Calculated properties

## yttrium indium gallium nitride (Y2InGaN4) (space group Amm2)
r2SCAN results
remark: without LO-TO splitting
ω_max(Γ): 598 cm⁻¹

## Si6GeCSn4 (space group C2), (001) biaxial strain, ε = -1.2%
HISS results
remark: doubtful
theoretical band gap: 0.36 eV

## LaCuGaAl2 (space group Imm2)
mBEEF results
D(E) averaged from about 0.2 eV below to about 0.2 eV above EF: 0.270 states/eV per atom

## iron oxide (FeO) (space group P42/mmc), in the unit cell of CuO
r2SCAN results
theoretical band gap: 0.00 eV

## BaCaGe4O10 (space group P1)
PBEsol results
remark: doubtful: the cell and its end members may not have kept one structure
formation energy referenced to the P-1 phases of CaGe2O5 and BaGe2O5: 9.773 meV atom⁻¹

## indium telluride (In2Te5) (space group I4/m), (001) biaxial strain, ε = -1.5%
PBEsol results
lowest zone-center optical phonon frequency (negative if imaginary): 38.23 cm⁻¹

## CaTl2GeSe4 (space group I-42m)
PBEsol results
theoretical band gap: 0.48 eV

## β-BeO, (100) biaxial strain, ε = -1.2%
r2SCAN results
remark: without LO-TO splitting
ω_max(Γ): 1005 cm⁻¹
experimental value: unstrained BeO (bromellite, P63mc): highest zone-centre phonon = 1097 cm⁻¹ (Raman)

## LaPdSn intermetallic (space group P63/mmc)
PBEsol results
remark: without LO-TO splitting
ω_max(Γ): 177 cm⁻¹

## MgCN2 (space group R-3m)
r2SCAN results
lowest zone-center optical phonon frequency (negative if imaginary): 261.3 cm⁻¹

## Sr2Ca2Mg2As3P (space group Cm)
PET-OMat-S+D3(BJ) (machine-learned potential) results
bulk modulus K: 47 GPa

## SrPtZn (space group P-6m2)
HSE06 results
D(E) averaged from about 0.2 eV below to about 0.2 eV above EF: 0.348 states/eV per atom

## CuGa2S4 (space group I-4)
r2SCAN results
lowest zone-center optical phonon frequency (negative if imaginary): 107.2 cm⁻¹

## ordered GaSe0.5S0.5 (space group R3m), (0001) biaxial strain, ε = +2%
rev-vdW-DF2 results
E(ε) − E(0): 6.121 meV atom⁻¹
mean in-plane stress (negative in compression): 2.164 GPa

## LuSc4 (space group I4/mmm)
r2SCAN results
mean atomic volume: 25.8 Å³/atom

## β-Ga2O3 (space group C2/m), -1% uniaxial strain along [010]
WC results
E(ε) − E(0): 0.868 meV atom⁻¹
uniaxial normal stress (compression negative): -2.561 GPa